First-principles data

Compound & Space group & Method & Surface energy [J/m2] \\
\hline
NaBiTe2(311) & Fd-3m, No. 227 & r2SCAN+rVV10 & 0.46 \\